We ran ωB97M-V//r²SCAN+rVV10 on SiMe3(NEt2) adsorbed on α-cristobalite SiO2(101) with 2.4 OSiMe3 and 2.4 OH per nm² (coverage 0.61 per nm², intact) (remark: not checked against measurements; one of several forms of this termination) and found that its adsorption energy (negative if bound) is -0.64 eV. When CoCp(CO)2 adsorbed on Si(111), with one H on each top Si atom (coverage 0.87 per nm², intact) is calculated with r²SCAN+rVV10 (remark: not checked against measurements), the adsorption energy (negative if bound) is -0.38 eV. We ran HSE06-D3//r²SCAN+rVV10 on W(CO)6/h-BN (freestanding monolayer) (coverage 0.74 per nm², intact) (remark: not checked against measurements) and found that its adsorption energy (negative if bound) is -0.44 eV. When CO2 adsorbed on amorphous Al2O3 with 7.2 F per nm² (coverage 0.90 per nm², intact) is calculated with HSE06-D3//r²SCAN+rVV10 (remark: not checked against measurements; one small patch, and a learned potential made the glass; the surface is metastable, as it has a lower form), the adsorption energy (negative if bound) is -0.52 eV. When Cr(CO)6/RuAl(110), clean surface (coverage 1.00 per nm², intact) is calculated with rev-vdW-DF2 (remark: the same calculation in r2SCAN+rVV10 missed its lab check; at best metastable, as a reacted form is lower in r2SCAN+rVV10), the adsorption energy (negative if bound) is -3.00 eV. When HF/Ir(211) is calculated with rev-vdW-DF2 (remark: this method missed its lab check), the adsorption energy (negative if bound) is -0.28 eV. When Rh(acac)(cod) adsorbed on Rh(211) precovered with 11.2 H per nm² (1.78 nm² cell, acac: acetylacetonate, cod: 1,5-cyclooctadiene) is calculated with optB88-vdW//rev-vdW-DF2 (remark: the same calculation in rev-vdW-DF2 missed its lab check on clean surfaces), the adsorption energy (negative if bound) is -2.10 eV and the change in adsorption energy from the clean surface (positive if weaker) is 0.92 eV. We ran rev-vdW-DF2 on BH3/W(110) (remark: this method missed its lab check) and found that its adsorption energy (negative if bound) is -3.16 eV.